DFT results

lone molybdenum adatom on a pseudomorphic Ag monolayer film on W(110)
functional: r2SCAN+rVV10
remark: the clean slab's structure differs between functionals; the added element's arrangement is assumed
d_min(adatom–Ag) at the lowest-energy adsorption site: 2.77 Å
height h at the preferred adsorption site, above the top atom of the clean surface: 2.13 Å
Bader charge at the lowest-energy site: 0.39 e
adatom spin moment magnitude (Hirshfeld) at the preferred adsorption site: 4.40 μ_B

single Ag adatom on the Ag(100) surface
functional: r2SCAN+rVV10
closest Ag separation at the diffusion saddle point (lowest-barrier hop): 2.64 Å
zTS − z_top(clean) for the lowest-barrier hop: 2.10 Å
Bader charge at the saddle point for the most favorable hop: 0.00 e
adatom local spin magnetic moment, magnitude, by Hirshfeld analysis at the saddle of the minimum-barrier hop: 0.00 μ_B